Calculated properties

Within r2SCAN meta-GGA, Y2Ga2Al3 (C2/m) is found to have a permittivity at 633 nm (ε1) of 0.67 and a permittivity at 633 nm (ε2) of 27.
C₆H₁₄Cl₆N₂Pt (R3̄m, #166) was studied in r2SCAN+rVV10, where its hole mass (in the ab plane) equals 7.2 m_e and its hole mass (along c) equals 18 m_e.